{"formula": "a-InGaZnO₄ at a low density of 4.75 g/cm³", "case": "O atom (bonded to 1 In and 3 Zn; 3.70 Å from the defect) at an O vacancy (charge 0; the missing O was bonded to 2 Ga and 1 Zn; nearest metals Ga at 2.1 Å, Ga at 2.4 Å, Zn at 2.6 Å, In at 3.6 Å and In at 3.6 Å)", "xc": "HSE06 on r²SCAN geometries", "remark": "such values missed their lab check; a learned potential made the glass", "quadrupole coupling C_Q of ¹⁷O [MHz]": 3.86}